Computed values

[RPBE on rescaled r2SCAN geometries] an extra N atom in amorphous Ru80P20, in one cell, at the highest saddle of the easiest endless path, with nearby atoms Ru 1.87, Ru 1.89, Ru 1.95, Ru 2.00 Å away, without zero-point energy (remark: not checked against measurements; for H in metallic glasses such barriers are mostly above the measured ones; a learned potential made the glass): activation energy Q_p for permeation from gaseous N2 on a per-atom basis = 2.06 eV, energy barrier to diffusion E_diff = 1.29 eV